Relaxed structures from a DFT study of Pt at the (10-11)[1-210] symmetric tilt grain boundary in hcp Ru

They can include metastable forms and reference structures, such as a clean host or a free molecule. Learned potentials proposed many of the starting structures, and made any amorphous part.

A slab (PtRu140), relaxed in r2SCAN with the first 20 atoms held:
141
Lattice="6.7603 -4.8633 0 6.7603 4.8633 0 0 0 39.89" pbc="T T F"
Ru 7.432 -4.081 17.035
Ru 3.376 0.782 17.035
Ru 6.08 0.782 17.035
Ru 8.784 0.782 17.035
Ru 11.488 0.782 17.035
Ru 6.08 -2.662 18.92
Ru 8.784 -2.662 18.92
Ru 2.024 -0.418 18.92
Ru 4.728 -0.418 18.92
Ru 7.432 -0.418 18.92
Ru 10.136 -0.418 18.92
Ru 12.84 -0.418 18.92
Ru 4.728 2.201 18.92
Ru 7.432 2.201 18.92
Ru 10.136 2.201 18.92
Ru 7.432 -4.086 20.806
Ru 3.376 0.777 20.806
Ru 6.08 0.777 20.806
Ru 8.784 0.777 20.806
Ru 11.488 0.777 20.806
Pt 6.079 -2.215 4.865
Ru 4.659 -0.725 6.445
Ru 7.501 -0.725 6.445
Ru 2.027 -0.714 6.511
Ru 10.133 -0.714 6.511
Ru 6.08 4.143 6.489
Ru 4.705 -3.364 6.764
Ru 7.453 -3.365 6.764
Ru 3.367 1.484 6.789
Ru 6.079 1.476 6.785
Ru 8.79 1.483 6.787
Ru 3.371 -1.836 8.447
Ru 6.079 -1.833 8.437
Ru 8.786 -1.836 8.447
Ru 4.734 3.024 8.436
Ru 7.424 3.025 8.436
Ru 2.026 0.394 8.778
Ru 4.723 0.397 8.766
Ru 7.433 0.397 8.765
Ru 10.13 0.394 8.777
Ru 12.838 0.395 8.76
Ru 4.732 -2.986 10.507
Ru 7.426 -2.985 10.507
Ru 3.379 1.876 10.513
Ru 6.079 1.888 10.517
Ru 8.779 1.876 10.513
Ru 11.49 -0.738 10.849
Ru 7.43 4.126 10.85
Ru 3.38 -0.744 10.861
Ru 6.08 -0.736 10.851
Ru 8.78 -0.744 10.861
Ru 6.08 -4.103 12.553
Ru 2.024 0.754 12.551
Ru 4.73 0.757 12.553
Ru 7.429 0.756 12.554
Ru 10.135 0.754 12.551
Ru 4.726 -1.863 12.901
Ru 7.432 -1.863 12.901
Ru 10.136 -1.865 12.905
Ru 6.079 3.001 12.905
Ru 8.783 2.999 12.905
Ru 0.671 -0.379 14.626
Ru 3.376 -0.379 14.625
Ru 6.079 -0.38 14.626
Ru 8.783 -0.379 14.625
Ru 11.488 -0.379 14.626
Ru 6.08 -2.997 14.944
Ru 8.783 -2.996 14.941
Ru 4.728 1.867 14.941
Ru 7.432 1.867 14.942
Ru 10.137 1.868 14.941
Ru 4.727 -1.508 16.642
Ru 7.432 -1.507 16.642
Ru 10.136 -1.507 16.641
Ru 6.079 3.356 16.642
Ru 8.783 3.356 16.641
Ru 4.728 -1.509 21.198
Ru 7.432 -1.509 21.198
Ru 10.136 -1.509 21.198
Ru 6.079 3.355 21.198
Ru 8.784 3.355 21.198
Ru 6.08 -2.999 22.897
Ru 8.785 -2.999 22.897
Ru 4.728 1.865 22.897
Ru 7.432 1.864 22.897
Ru 10.137 1.864 22.897
Ru 0.672 -0.382 23.218
Ru 3.376 -0.382 23.218
Ru 6.08 -0.382 23.218
Ru 8.784 -0.382 23.218
Ru 11.488 -0.382 23.218
Ru 4.728 -1.869 24.939
Ru 7.432 -1.869 24.939
Ru 10.136 -1.869 24.939
Ru 6.08 2.994 24.939
Ru 8.784 2.994 24.939
Ru 6.08 -4.112 25.283
Ru 2.024 0.751 25.283
Ru 4.728 0.751 25.283
Ru 7.432 0.751 25.283
Ru 10.136 0.751 25.283
Ru 3.376 -0.741 26.991
Ru 6.08 -0.741 26.991
Ru 8.784 -0.741 26.991
Ru 11.488 -0.741 26.991
Ru 7.432 4.122 26.991
Ru 4.728 -2.986 27.336
Ru 7.432 -2.986 27.336
Ru 3.376 1.877 27.336
Ru 6.08 1.877 27.336
Ru 8.784 1.877 27.336
Ru 2.024 0.383 29.039
Ru 4.728 0.383 29.039
Ru 7.432 0.383 29.039
Ru 10.136 0.383 29.039
Ru 12.84 0.383 29.039
Ru 3.375 -1.861 29.38
Ru 6.079 -1.861 29.38
Ru 8.783 -1.861 29.38
Ru 4.727 3.002 29.38
Ru 7.431 3.002 29.38
Ru 4.727 -3.342 31.129
Ru 7.431 -3.342 31.129
Ru 3.374 1.521 31.129
Ru 6.079 1.521 31.129
Ru 8.783 1.521 31.129
Ru 2.023 -0.716 31.453
Ru 4.727 -0.716 31.453
Ru 7.431 -0.716 31.453
Ru 10.135 -0.716 31.453
Ru 6.079 4.147 31.453
Ru 3.375 -2.252 33.11
Ru 6.08 -2.252 33.11
Ru 8.784 -2.252 33.11
Ru 4.727 2.612 33.11
Ru 7.432 2.612 33.11
Ru 0.672 0.405 33.39
Ru 3.376 0.405 33.39
Ru 6.08 0.405 33.39
Ru 8.784 0.405 33.39
Ru 11.488 0.405 33.39
